r2SCAN gives Ge7Pb (space group Pmm2) (remark: metallic, and in good metals electrons carry most of the heat; the lattice part leaves out scattering by electrons, so may be too high) a lowest optical phonon at the zone centre (negative if imaginary) of 42.93 cm⁻¹, a mean lattice thermal conductivity at 300 K of 15.53 W/(m K) and a mean lattice thermal conductivity at 300 K with a single isotope of each element of 16.43 W/(m K).
r2SCAN predicts that BaMg2Pb3S6 (space group C2/m) has a lowest optical phonon at the zone centre (negative if imaginary) of -50.51 cm⁻¹, a mean electronic relative permittivity of 7.463 and a long-wavelength refractive index (mean over directions) of 2.732.
r2SCAN predicts that Ge3MoSiW (space group Cm) (uniaxial strain ε = +1% along [100]) has a lowest optical phonon at the zone centre (negative if imaginary) of 122.2 cm⁻¹.
r2SCAN predicts that Al8CoFeTi2 (space group I4/mmm) has a lowest optical phonon at the zone centre (negative if imaginary) of 129.7 cm⁻¹.